r2SCAN molecular dynamics run on restructured bare β-Si3N4(0001) surface, one impact of a neutral 50 eV Ar atom, incident at 75° from the normal, on a line that passes 0.98 Å from N at the top and 1.38 Å from Si 0.6 Å below the top, slab at 0 K, depths below the host's highest atom, negative above it (remark: one trajectory, not a mean) finished: projectile depth in the 25.9 fs snapshot = -2.21 Å, projectile depth in the 30.1 fs snapshot = -2.06 Å, projectile depth in the 53.9 fs snapshot = -1.32 Å, projectile depth in the 75 fs snapshot = -1.67 Å, projectile depth in the 99.2 fs snapshot = -2.45 Å, projectile depth in the 128.1 fs snapshot = -3.46 Å
r2SCAN molecular dynamics run on graphite(0001) surface, one impact of a neutral 80 eV Ar atom, incident along the normal, aimed at a point 0.1 Å from the middle of the widest gap between the top atoms, on a line that passes 1.32 Å from C at the top and 1.36 Å from C at the top, slab at 0 K, depths below the host's highest atom, negative above it (remark: one trajectory, not a mean) finished: projectile depth in the 20.2 fs snapshot = 0.04 Å, projectile depth in the 26.8 fs snapshot = 0.68 Å, projectile depth in the 149 fs snapshot = 1.19 Å, projectile depth in the 324 fs snapshot = 0.69 Å, projectile depth in the 506.3 fs snapshot = -1.22 Å, projectile depth in the 699.1 fs snapshot = -0.34 Å
r2SCAN molecular dynamics run on Cl-Si(100)(2×1) with one Si-Cl bond on each dimer atom, one impact of a neutral 25 eV Ne atom, incident along the normal, on a line that passes 1.91 Å from Si 1.2 Å below the top and 0.14 Å from Si 2.5 Å below the top, slab at 0 K, depths below the host's highest atom, negative above it (remark: the slab is thin for this impact; one trajectory, not a mean) finished: projectile depth in the 351.2 fs snapshot = -4.02 Å
r2SCAN molecular dynamics run on dimerized Si0.5Ge0.5(100) (2×1) with one Cl adsorbed on every dimer atom, one impact of a neutral 50 eV Ar atom, incident along the normal, aimed at a point 0.1 Å from the highest Si atom, on a line that passes 0.64 Å from Cl 1.9 Å above the top and 0.10 Å from Si at the top, slab at 0 K, depths below the host's highest atom, negative above it (remark: the slab is thin for this impact; one trajectory, not a mean) finished: projectile depth in the 34.1 fs snapshot = -2.09 Å, projectile depth in the 58.4 fs snapshot = -1.33 Å, projectile depth in the 92.4 fs snapshot = -1.30 Å, projectile depth in the 174.7 fs snapshot = -2.69 Å, projectile depth in the 221.2 fs snapshot = -3.72 Å
r2SCAN molecular dynamics run on bare W(100), one impact of a neutral 8 eV He atom, incident along the normal, on a line that passes 1.87 Å from W at the top and 0.60 Å from W 1.5 Å below the top, slab at 0 K, depths below the host's highest atom, negative above it (remark: one trajectory, not a mean) finished: projectile depth in the 0.7 fs snapshot = -2.97 Å, projectile depth in the 4 fs snapshot = -2.32 Å, projectile depth in the 7.4 fs snapshot = -1.67 Å, projectile depth in the 10.9 fs snapshot = -1.03 Å, projectile depth in the 14.8 fs snapshot = -0.39 Å, projectile depth in the 20.7 fs snapshot = 0.33 Å
r2SCAN molecular dynamics run on GaN(0001) with an Cl to top-Ga ratio of 3:4, one impact of a neutral 35 eV Ar atom, incident along the normal, aimed at a point 0.1 Å from the middle of the widest gap between the top atoms, on a line that passes 0.89 Å from Ga 0.1 Å below the top and 0.96 Å from N 0.7 Å below the top, slab at 0 K, depths below the host's highest atom, negative above it (remark: one trajectory, not a mean) finished: projectile depth in the 33.3 fs snapshot = -0.91 Å, projectile depth in the 65 fs snapshot = -0.81 Å, projectile depth in the 123.8 fs snapshot = -2.45 Å, projectile depth in the 181.5 fs snapshot = -4.27 Å, projectile depth in the 219.3 fs snapshot = -5.55 Å